Simulation summary

The (001) surface of alpha-sodium antimony disulfide (d_slab = 5.7 Å) was studied in hybrid DFT (HSE06), where its conduction band minimum below the vacuum level equals 3.67 eV. The (010) surface of Al4As2InSb3 [#8] (d_slab = 8.5 Å) was studied in DFT (LDA), where its conduction band minimum below the vacuum level equals 4.20 eV. Within DFT (LDA), the (010) surface of AlAs2Ga2P [#44] (d_slab = 17.8 Å) is found to have a conduction band minimum below the vacuum level of 4.48 eV. The (001) surface of Br4CaTl2 [#12] (d_slab = 15.8 Å) was studied in GAM, where its conduction band minimum below the vacuum level equals 2.65 eV. Within HSE12+SOC, the (001) surface of Ca2SrTe3 [#71] (d_slab = 20.4 Å) is found to have a conduction band minimum below the vacuum level of 2.72 eV. A sheet of BiInSb2Se6 [Cm] (2 layers) was studied in r²SCAN+D4 (remark: doubtful), where its conduction band minimum below the vacuum level equals 4.61 eV. The (010) surface of InN3ScY [#59] (d_slab = 4.7 Å) was studied in HISS, where its conduction band minimum below the vacuum level equals 1.74 eV. The (010) surface of Hg2MgSe3 [#44] (d_slab = 12.9 Å) was studied in DFT (PBEsol), where its conduction band minimum below the vacuum level equals 4.90 eV. The (11-20) surface of F6MnSr [#166] (d_slab = 7.1 Å) was studied in PBEsol+U, where its conduction band minimum below the vacuum level equals 6.04 eV. The (11-20) surface of In2P2Sr [#166] (d_slab = 8.2 Å) was studied in HSEsol, where its conduction band minimum below the vacuum level equals 2.85 eV. The (110) surface of CsPdBr3 [C2/c] (12.7 Å film) was studied in DFT (PBEsol), where its conduction band minimum below the vacuum level equals 4.10 eV. The (001) surface of Ti2GeO6 [P42/mnm] (13.2 Å film) was studied in r²SCAN+D3(BJ)-ATM, where its conduction band minimum below the vacuum level equals 4.31 eV. The (010) surface of HNaSb2Sr3 [#71] (d_slab = 12.2 Å) was studied in BEEF-vdW, where its conduction band minimum below the vacuum level equals 2.79 eV. The (010) surface of Cd5S3SeTe [#44] (d_slab = 8.5 Å) was studied in DFT (LDA), where its conduction band minimum below the vacuum level equals 4.50 eV. Substitutional Lu on the Sc site in a sheet of scandium triiodide (substituted fraction x = 1/8) was studied in N12-SX, where its conduction band minimum below the vacuum level equals 3.46 eV. A freestanding sheet of Pt2SSe2Te [#4] (2-layer) was studied in HSE12+SOC (remark: doubtful), where its conduction band minimum below the vacuum level equals 4.26 eV. Within sX-LDA, the (0001) surface of magnesium boron nitride [#176] (d_slab = 6.7 Å) is found to have a conduction band minimum below the vacuum level of 2.97 eV. Within HISS, a sheet of InGaTe2 [P-3m1] (1 layer) (remark: doubtful) is found to have a conduction band minimum below the vacuum level of 3.74 eV. Within HISS, the (100) surface of CdCl4K2 [#12] (d_slab = 17.2 Å) is found to have a conduction band minimum below the vacuum level of 1.77 eV. Within MS-B86bl, the (100) surface of K2NiF4-type strontium orthotitanate (d_slab = 5.8 Å) is found to have a conduction band minimum below the vacuum level of 1.57 eV. Within DFT (PBEsol), the (010) surface of NiWO4 [P21/c] (4.7 Å film) is found to have a conduction band minimum below the vacuum level of 6.27 eV. Within MS1, a freestanding sheet of Ge2SSb4Te7 [#6] (number of layers: 1) (remark: doubtful) is found to have a conduction band minimum below the vacuum level of 4.95 eV. Within DFT (PBEsol), the (11-20) surface of cesium hexafluoroiodate(V) [#148] (d_slab = 12.2 Å) is found to have a conduction band minimum below the vacuum level of 3.57 eV. Within DFT (r2SCAN), a freestanding sheet of Br2Sr2Te [#166] (number of layers: 1) is found to have a conduction band minimum below the vacuum level of 2.76 eV.